Relaxed structures from a DFT study of the reaction AlEt3 → AlEt2* + Et* (dissociative adsorption) on bare TiN(100)

They can include metastable forms and reference structures, such as a clean host or a free molecule. Learned potentials proposed many of the starting structures, and made any amorphous part.

A slab (AlC6H15N52Ti52), relaxed in r2SCAN+rVV10 with the first 52 atoms held:
126
Lattice="10.77 0 0 0 10.77 0 0 0 25" pbc="T T F"
N 0 0 6
Ti 2.071 0.414 6
N 4.142 0.828 6
Ti 6.213 1.243 6
N 8.285 1.657 6
Ti 10.356 2.071 6
N 1.657 2.485 6
Ti 3.728 2.9 6
N 5.799 3.314 6
Ti 7.87 3.728 6
N 9.941 4.142 6
Ti 1.243 4.557 6
N 3.314 4.971 6
Ti 5.385 5.385 6
N 7.456 5.799 6
Ti 9.527 6.213 6
N 0.828 6.628 6
Ti 2.9 7.042 6
N 4.971 7.456 6
Ti 7.042 7.87 6
N 9.113 8.285 6
Ti 0.414 8.699 6
N 2.485 9.113 6
Ti 4.557 9.527 6
N 6.628 9.941 6
Ti 8.699 10.356 6
Ti 0 0 8.112
N 2.071 0.414 8.112
Ti 4.142 0.828 8.112
N 6.213 1.243 8.112
Ti 8.285 1.657 8.112
N 10.356 2.071 8.112
Ti 1.657 2.485 8.112
N 3.728 2.9 8.112
Ti 5.799 3.314 8.112
N 7.87 3.728 8.112
Ti 9.941 4.142 8.112
N 1.243 4.557 8.112
Ti 3.314 4.971 8.112
N 5.385 5.385 8.112
Ti 7.456 5.799 8.112
N 9.527 6.213 8.112
Ti 0.828 6.628 8.112
N 2.9 7.042 8.112
Ti 4.971 7.456 8.112
N 7.042 7.87 8.112
Ti 9.113 8.285 8.112
N 0.414 8.699 8.112
Ti 2.485 9.113 8.112
N 4.557 9.527 8.112
Ti 6.628 9.941 8.112
N 8.699 10.356 8.112
N 0 0 10.244
Ti 2.049 0.422 10.243
N 4.141 0.829 10.242
Ti 6.228 1.244 10.235
N 1.654 2.482 10.249
Ti 3.716 2.896 10.233
N 5.798 3.313 10.239
Ti 7.879 3.716 10.226
N 9.944 4.136 10.239
Ti 1.243 4.54 10.222
N 3.314 4.97 10.236
Ti 5.387 5.387 10.218
N 7.456 5.798 10.236
Ti 9.528 6.208 10.224
N 0.829 6.629 10.236
Ti 2.902 7.042 10.219
N 4.97 7.458 10.236
Ti 7.038 7.876 10.217
N 9.112 8.286 10.236
Ti 0.412 8.717 10.226
N 2.485 9.116 10.239
Ti 4.553 9.53 10.22
N 6.631 9.945 10.242
Ti 8.713 10.375 10.246
N 8.288 1.658 10.251
Ti 10.358 2.055 10.298
Ti 4.156 0.823 12.235
Ti 5.782 3.325 12.232
Ti 9.931 4.206 12.232
Ti 3.318 4.99 12.229
Ti 7.443 5.799 12.228
Ti 0.837 6.637 12.225
Ti 4.972 7.458 12.232
Ti 9.097 8.259 12.227
Ti 2.503 9.108 12.235
Ti 6.627 9.931 12.236
Ti 8.222 1.663 12.287
Ti 1.714 2.512 12.278
N 1.247 4.569 12.35
Ti 0.007 10.689 12.308
N 2.085 0.412 12.364
N 6.204 1.243 12.397
N 3.734 2.909 12.397
N 7.862 3.743 12.357
N 5.384 5.391 12.386
N 9.524 6.213 12.394
N 2.904 7.043 12.388
N 7.037 7.868 12.385
N 0.423 8.672 12.36
N 4.558 9.525 12.389
N 8.685 10.339 12.379
N 10.359 2.072 12.482
H 10.478 9.729 14.327
Al 10.407 1.778 14.408
H 7.674 1.932 14.548
H 2.017 3.037 14.615
H 0.166 4.885 14.787
H 2.237 10.458 14.769
C 0.052 10.606 14.889
C 8.576 2.259 15.096
H 8.496 3.354 15.078
C 1.082 2.927 15.193
C 1.428 10.282 15.486
C 0.598 4.319 15.621
H 10.081 10.614 15.703
H 1.496 9.241 15.821
H 1.396 4.943 16.036
H 1.429 2.384 16.083
H 1.65 0.138 16.353
H 10.586 4.243 16.382
C 8.407 1.763 16.544
H 8.28 0.679 16.584
H 7.536 2.205 17.037
H 9.28 2.003 17.16

A slab (AlC6H15N52Ti52), relaxed in r2SCAN+rVV10 with the first 52 atoms held:
126
Lattice="10.77 0 0 0 10.77 0 0 0 25" pbc="T T F"
N 0 0 6
Ti 2.071 0.414 6
N 4.142 0.828 6
Ti 6.213 1.243 6
N 8.285 1.657 6
Ti 10.356 2.071 6
N 1.657 2.485 6
Ti 3.728 2.9 6
N 5.799 3.314 6
Ti 7.87 3.728 6
N 9.941 4.142 6
Ti 1.243 4.557 6
N 3.314 4.971 6
Ti 5.385 5.385 6
N 7.456 5.799 6
Ti 9.527 6.213 6
N 0.828 6.628 6
Ti 2.9 7.042 6
N 4.971 7.456 6
Ti 7.042 7.87 6
N 9.113 8.285 6
Ti 0.414 8.699 6
N 2.485 9.113 6
Ti 4.557 9.527 6
N 6.628 9.941 6
Ti 8.699 10.356 6
Ti 0 0 8.112
N 2.071 0.414 8.112
Ti 4.142 0.828 8.112
N 6.213 1.243 8.112
Ti 8.285 1.657 8.112
N 10.356 2.071 8.112
Ti 1.657 2.485 8.112
N 3.728 2.9 8.112
Ti 5.799 3.314 8.112
N 7.87 3.728 8.112
Ti 9.941 4.142 8.112
N 1.243 4.557 8.112
Ti 3.314 4.971 8.112
N 5.385 5.385 8.112
Ti 7.456 5.799 8.112
N 9.527 6.213 8.112
Ti 0.828 6.628 8.112
N 2.9 7.042 8.112
Ti 4.971 7.456 8.112
N 7.042 7.87 8.112
Ti 9.113 8.285 8.112
N 0.414 8.699 8.112
Ti 2.485 9.113 8.112
N 4.557 9.527 8.112
Ti 6.628 9.941 8.112
N 8.699 10.356 8.112
N 0.001 0.001 10.241
Ti 2.069 0.424 10.233
N 4.143 0.829 10.236
Ti 6.216 1.241 10.221
N 8.287 1.658 10.236
Ti 10.362 2.094 10.237
N 1.654 2.488 10.247
Ti 3.714 2.901 10.222
N 5.801 3.314 10.237
Ti 7.89 3.728 10.228
N 9.941 4.143 10.242
N 3.308 4.968 10.24
Ti 5.379 5.386 10.224
N 7.457 5.801 10.238
Ti 9.547 6.2 10.244
N 0.829 6.623 10.248
Ti 2.887 7.033 10.229
N 4.969 7.456 10.237
Ti 7.047 7.875 10.217
N 9.116 8.282 10.242
Ti 0.417 8.68 10.235
N 2.485 9.114 10.239
Ti 4.558 9.526 10.218
N 6.63 9.943 10.236
Ti 8.699 10.362 10.221
Ti 1.224 4.555 10.301
Ti 4.16 0.827 12.23
Ti 8.286 1.64 12.238
Ti 5.812 3.306 12.226
Ti 3.379 4.979 12.233
Ti 7.432 5.813 12.228
Ti 4.971 7.469 12.229
Ti 9.1 8.288 12.235
Ti 2.498 9.132 12.233
Ti 6.628 9.942 12.232
Ti 10.764 10.756 12.232
Ti 1.683 2.425 12.272
Ti 9.856 4.131 12.31
Ti 0.832 6.692 12.289
N 2.081 0.408 12.399
N 6.214 1.239 12.389
N 10.356 2.055 12.352
N 3.741 2.896 12.356
N 7.846 3.723 12.365
N 5.385 5.388 12.395
N 9.51 6.226 12.378
N 2.914 7.049 12.365
N 7.039 7.876 12.385
N 0.414 8.709 12.394
N 4.563 9.529 12.386
N 8.698 10.355 12.389
N 1.243 4.552 12.475
Al 0.909 4.5 14.379
H 8.851 4.567 14.543
H 1.039 7.238 14.475
H 2.166 2.131 14.621
H 8.488 2.23 14.655
H 3.99 3.984 14.849
C 9.738 4.011 14.863
H 10.151 1.861 15.11
C 1.301 6.348 15.078
C 2.028 3.059 15.205
H 2.394 6.426 15.162
C 9.342 2.58 15.254
C 3.404 3.554 15.671
H 9.986 4.548 15.795
H 1.461 2.703 16.077
H 4.022 2.761 16.107
H 9.012 2.508 16.295
H 3.302 4.339 16.425
H 10.348 6.659 16.392
C 0.666 6.583 16.46
H 1.024 7.502 16.934
H 0.883 5.761 17.151

A slab (AlC6H15N52Ti52), relaxed in r2SCAN+rVV10 with the first 52 atoms held:
126
Lattice="10.77 0 0 0 10.77 0 0 0 25" pbc="T T F"
N 0 0 6
Ti 2.071 0.414 6
N 4.142 0.828 6
Ti 6.214 1.243 6
N 8.285 1.657 6
Ti 10.356 2.071 6
N 1.657 2.485 6
Ti 3.728 2.9 6
N 5.799 3.314 6
Ti 7.87 3.728 6
N 9.942 4.142 6
Ti 1.243 4.557 6
N 3.314 4.971 6
Ti 5.385 5.385 6
N 7.456 5.799 6
Ti 9.527 6.214 6
N 0.828 6.628 6
Ti 2.9 7.042 6
N 4.971 7.456 6
Ti 7.042 7.87 6
N 9.113 8.285 6
Ti 0.414 8.699 6
N 2.485 9.113 6
Ti 4.557 9.527 6
N 6.628 9.942 6
Ti 8.699 10.356 6
Ti 0 0 8.112
N 2.071 0.414 8.112
Ti 4.142 0.828 8.112
N 6.214 1.243 8.112
Ti 8.285 1.657 8.112
N 10.356 2.071 8.112
Ti 1.657 2.485 8.112
N 3.728 2.9 8.112
Ti 5.799 3.314 8.112
N 7.87 3.728 8.112
Ti 9.942 4.142 8.112
N 1.243 4.557 8.112
Ti 3.314 4.971 8.112
N 5.385 5.385 8.112
Ti 7.456 5.799 8.112
N 9.527 6.214 8.112
Ti 0.828 6.628 8.112
N 2.9 7.042 8.112
Ti 4.971 7.456 8.112
N 7.042 7.87 8.112
Ti 9.113 8.285 8.112
N 0.414 8.699 8.112
Ti 2.485 9.113 8.112
N 4.557 9.527 8.112
Ti 6.628 9.942 8.112
N 8.699 10.356 8.112
N 0 0.001 10.236
Ti 2.071 0.413 10.218
N 4.142 0.828 10.237
Ti 6.213 1.255 10.222
N 8.281 1.663 10.24
Ti 10.347 2.085 10.231
N 1.658 2.486 10.238
Ti 3.737 2.901 10.23
N 5.802 3.317 10.245
N 9.938 4.141 10.248
Ti 1.225 4.555 10.234
N 3.314 4.97 10.24
Ti 5.408 5.381 10.236
N 7.458 5.801 10.243
Ti 9.515 6.193 10.244
N 0.826 6.625 10.242
Ti 2.904 7.041 10.221
N 4.971 7.453 10.235
Ti 7.043 7.852 10.229
N 9.115 8.283 10.238
Ti 0.419 8.693 10.217
N 2.487 9.112 10.236
Ti 4.556 9.525 10.221
N 6.628 9.94 10.238
Ti 8.699 10.362 10.223
Ti 7.872 3.747 10.298
Ti 0.012 0 12.229
Ti 4.142 0.811 12.231
Ti 8.287 1.592 12.234
Ti 1.678 2.472 12.231
Ti 3.299 4.977 12.231
Ti 0.83 6.64 12.235
Ti 4.955 7.456 12.238
Ti 9.128 8.308 12.229
Ti 2.485 9.112 12.233
Ti 6.621 9.929 12.227
Ti 5.734 3.294 12.262
Ti 10.007 4.135 12.296
N 5.37 5.384 12.35
Ti 7.446 5.881 12.309
N 2.073 0.409 12.386
N 6.211 1.231 12.363
N 10.364 2.059 12.36
N 3.723 2.892 12.399
N 1.255 4.557 12.391
N 9.54 6.23 12.378
N 2.899 7.042 12.389
N 7.039 7.892 12.368
N 0.42 8.701 12.386
N 4.553 9.526 12.388
N 8.702 10.357 12.396
N 7.862 3.728 12.474
Al 7.858 4.058 14.378
H 10.628 4.052 14.462
H 7.931 6.859 14.617
H 5.591 7.283 14.606
H 5.502 2.886 14.738
H 9.893 1.621 14.91
C 7.325 5.987 14.885
H 6.81 1.823 15.127
C 9.738 3.798 15.067
H 5.158 5.636 15.07
C 6.495 2.87 15.225
C 5.895 6.427 15.225
C 9.965 2.404 15.672
H 7.803 5.691 15.836
H 9.812 4.552 15.865
H 0.179 2.301 16.141
H 5.801 6.775 16.258
H 9.218 2.174 16.435
C 6.29 3.203 16.713
H 5.885 4.208 16.851
H 5.605 2.509 17.208
H 7.235 3.165 17.263

A slab (AlC6H15N52Ti52), relaxed in r2SCAN+rVV10 with the first 52 atoms held:
126
Lattice="10.77 0 0 0 10.77 0 0 0 25" pbc="T T F"
N 0 0 6
Ti 2.071 0.414 6
N 4.142 0.828 6
Ti 6.214 1.243 6
N 8.285 1.657 6
Ti 10.356 2.071 6
N 1.657 2.485 6
Ti 3.728 2.9 6
N 5.799 3.314 6
Ti 7.87 3.728 6
N 9.942 4.142 6
Ti 1.243 4.557 6
N 3.314 4.971 6
Ti 5.385 5.385 6
N 7.456 5.799 6
Ti 9.527 6.214 6
N 0.828 6.628 6
Ti 2.9 7.042 6
N 4.971 7.456 6
Ti 7.042 7.87 6
N 9.113 8.285 6
Ti 0.414 8.699 6
N 2.485 9.113 6
Ti 4.557 9.527 6
N 6.628 9.942 6
Ti 8.699 10.356 6
Ti 0 0 8.112
N 2.071 0.414 8.112
Ti 4.142 0.828 8.112
N 6.214 1.243 8.112
Ti 8.285 1.657 8.112
N 10.356 2.071 8.112
Ti 1.657 2.485 8.112
N 3.728 2.9 8.112
Ti 5.799 3.314 8.112
N 7.87 3.728 8.112
Ti 9.942 4.142 8.112
N 1.243 4.557 8.112
Ti 3.314 4.971 8.112
N 5.385 5.385 8.112
Ti 7.456 5.799 8.112
N 9.527 6.214 8.112
Ti 0.828 6.628 8.112
N 2.9 7.042 8.112
Ti 4.971 7.456 8.112
N 7.042 7.87 8.112
Ti 9.113 8.285 8.112
N 0.414 8.699 8.112
Ti 2.485 9.113 8.112
N 4.557 9.527 8.112
Ti 6.628 9.942 8.112
N 8.699 10.356 8.112
N 0.002 0.001 10.243
Ti 2.066 0.446 10.221
N 4.14 0.829 10.238
Ti 6.205 1.246 10.219
N 8.29 1.661 10.237
Ti 10.391 2.072 10.215
N 1.656 2.488 10.243
Ti 3.695 2.894 10.219
N 5.793 3.314 10.239
Ti 7.876 3.739 10.232
N 9.943 4.146 10.248
Ti 1.243 4.537 10.233
N 3.316 4.969 10.241
Ti 5.398 5.385 10.233
N 7.461 5.802 10.246
N 0.827 6.624 10.249
Ti 2.88 7.034 10.234
N 4.969 7.456 10.239
Ti 7.059 7.866 10.229
Ti 0.407 8.694 10.237
N 2.483 9.119 10.241
Ti 4.557 9.53 10.218
N 6.626 9.943 10.24
Ti 8.701 10.359 10.213
Ti 9.529 6.238 10.3
N 9.116 8.287 10.261
Ti 4.141 0.831 12.233
Ti 8.268 1.651 12.223
Ti 5.804 3.3 12.229
Ti 9.951 4.082 12.237
Ti 3.334 4.962 12.236
Ti 4.958 7.469 12.232
Ti 2.487 9.119 12.229
Ti 6.609 9.953 12.238
Ti 0.015 0.022 12.252
N 2.082 0.411 12.346
N 10.345 2.076 12.349
Ti 7.387 5.774 12.271
Ti 0.904 6.638 12.284
Ti 9.092 8.387 12.311
N 6.209 1.246 12.389
N 3.735 2.899 12.37
N 7.867 3.722 12.37
N 1.251 4.552 12.355
N 5.379 5.38 12.399
N 9.534 6.189 12.407
N 2.915 7.047 12.393
N 7.022 7.883 12.367
N 0.429 8.719 12.374
N 4.556 9.534 12.385
N 8.691 10.374 12.392
Ti 1.672 2.485 12.508
Al 9.504 6.589 14.28
H 1.469 6.396 14.427
H 7.091 5.491 14.615
H 10.73 0.774 14.729
C 1.483 2.343 14.667
H 1.611 0.198 15.016
H 0.832 3.176 14.966
H 8.695 3.538 14.981
H 2.462 2.546 15.121
C 0.578 6.506 15.072
C 0.925 1.03 15.202
C 8.022 5.608 15.2
H 0.811 8.649 15.408
H 0.615 5.576 15.656
C 8.423 4.242 15.775
H 7.696 6.269 16.015
C 0.829 7.719 15.983
H 0.719 1.038 16.28
H 7.619 3.777 16.354
H 9.29 4.326 16.435
H 1.791 7.66 16.501
H 0.055 7.812 16.75
